{"compound": "V-Rh-In compound V₂Rh₂In", "space_group": "I4/mmm", "system": "in the Ta₂Rh₂In lattice", "method": "DFT-PBEsol", "calculated electronic band gap [eV]": 0.00}
{"compound": "MgCd₂Zn₃S₆ (magnesium cadmium zinc sulfide)", "space_group": "P3m1", "system": "+2% equibiaxial strain in (112̄0), other strain components zero", "method": "evGW@r²SCAN", "calculated electronic band gap [eV]": 2.89}
{"compound": "GdCaPTe", "space_group": "R3m", "method": "HSE06+SOC", "calculated electronic band gap [eV]": 0.50}
{"compound": "rock-salt TaC", "system": "(111) biaxial strain, ε = -3.6%", "method": "LAK", "calculated electronic band gap [eV]": 0.00}